formula; system; functional; result
gaseous VCp2; name: bis(cyclopentadienyl)vanadium; ωB97M-V//ωB97X-D3(BJ); "V 3d component of the MO emptied upon vertical ionization 91 %; C 2p component of the MO emptied upon vertical ionization 8 %; RMS radius of the vertically ionized orbital 1.2 Å"
gaseous VOBr; name: bromooxovanadium; ωB97M-V//ωB97X-D3(BJ); "V 3d component of the MO emptied upon vertical ionization 92 %; Br 4p component of the MO emptied upon vertical ionization 6 %; RMS radius of the vertically ionized orbital 1.1 Å"